First-principles data

- Cu1 Ge1 Ta1 in P4/nmm: r²SCAN+SOC density of electronic states g(E) within roughly 0.2 eV on either side of the Fermi level 0.164 states/eV per atom
- As1 Cu3 Se2 Te2 in C2, uniaxial strain ε = +3% along [001]: HSEsol+SOC density of electronic states g(E) within roughly 0.2 eV on either side of the Fermi level 0.028 states/eV per atom, energy relative to the unstrained structure 3.095 meV per atom, axial stress under uniaxial loading (tensile positive) 1.445 GPa
- Cd1 Cu1 Y1 in I4mm: DFT (r2SCAN) density of electronic states g(E) within roughly 0.2 eV on either side of the Fermi level 0.602 states/eV per atom, mean magnitude of the group velocity on the Fermi surface 5.257 10⁵ m/s, Drude plasma energy ħω_p averaged over directions 5.099 eV, Drude ħω_p (ab-plane component) 5.162 eV, c-axis Drude plasma frequency 4.969 eV, mean ρ<sub>0</sub> × λ over crystal directions 12.03 10⁻¹⁶ Ω m²
- N1 Ta1 V1 in P-3m1: DFT (r2SCAN) density of electronic states g(E) within roughly 0.2 eV on either side of the Fermi level 0.587 states/eV per atom, Drude plasma energy ħω_p averaged over directions 4.371 eV, Drude ħω_p (ab-plane component) 4.426 eV, c-axis Drude plasma frequency 4.259 eV, mean ρ<sub>0</sub> × λ over crystal directions 11.88 10⁻¹⁶ Ω m², resistivity–mean free path product in the basal plane 11.35 10⁻¹⁶ Ω m²
- V1 Zn1 Zr2 in P4/mmm: optB88-vdW density of electronic states g(E) within roughly 0.2 eV on either side of the Fermi level 1.322 states/eV per atom, mean magnitude of the group velocity on the Fermi surface 2.761 10⁵ m/s
- Ag1 Br1 Ca1 I5 in P1, same cell size and shape as SrAgI<sub>5</sub>Br: DFT-PBEsol (remark: doubtful: the average over energy may be far from the value at the Fermi level itself, and can even change the other way) density of electronic states g(E) within roughly 0.2 eV on either side of the Fermi level 0.594 states/eV per atom
- In1 Pd1 Sn1 in P4<sub>2</sub>/mmc: optB86b-vdW density of electronic states g(E) within roughly 0.2 eV on either side of the Fermi level 0.363 states/eV per atom
- Ge2 Hf1 Si2 W1 in P4mm: WC density of electronic states g(E) within roughly 0.2 eV on either side of the Fermi level 0.290 states/eV per atom
- Ru5Ag3 in Amm2, on the lattice of Ru5Rh3: DFT (r2SCAN) density of electronic states g(E) within roughly 0.2 eV on either side of the Fermi level 0.990 states/eV per atom
- Mo3 Nb2 W4 in P-3m1: HISS density of electronic states g(E) within roughly 0.2 eV on either side of the Fermi level 0.309 states/eV per atom
- Al1 Ru2 in P-3m1, same cell size and shape as Cu<sub>2</sub>Al: HISS density of electronic states g(E) within roughly 0.2 eV on either side of the Fermi level 0.090 states/eV per atom, spin polarisation in the vicinity of the Fermi level -15.28 %, largest on-site spin moment 1.645 Bohr magnetons
- Al1 Cu3 in I4/mmm: DFT (r2SCAN) density of electronic states g(E) within roughly 0.2 eV on either side of the Fermi level 0.305 states/eV per atom, mean magnitude of the group velocity on the Fermi surface 10.02 10⁵ m/s, Drude plasma energy ħω_p averaged over directions 8.642 eV, Drude ħω_p (ab-plane component) 8.785 eV, c-axis Drude plasma frequency 8.348 eV, mean ρ<sub>0</sub> × λ over crystal directions 7.297 10⁻¹⁶ Ω m²
- Cu1 Ge2 Pd1 Sc1 in I-4m2, -3.6% (001) biaxial strain, out-of-plane dimension fixed: rMS-RPBEl density of electronic states g(E) within roughly 0.2 eV on either side of the Fermi level 0.337 states/eV per atom, energy relative to the unstrained structure 37.16 meV per atom, mean in-plane normal stress in the tension-positive convention -10.08 GPa
- MgPt2Al in P4/mmm: hybrid DFT (HSE06) density of electronic states g(E) within roughly 0.2 eV on either side of the Fermi level 0.187 states/eV per atom
- PdAuIn2 in P4/mmm, at 15 GPa: PBEsol+SOC density of electronic states g(E) within roughly 0.2 eV on either side of the Fermi level 0.242 states/eV per atom, mean magnitude of the group velocity on the Fermi surface 11.06 10⁵ m/s
- Zr4AgGa in I422: mBEEF density of electronic states g(E) within roughly 0.2 eV on either side of the Fermi level 1.110 states/eV per atom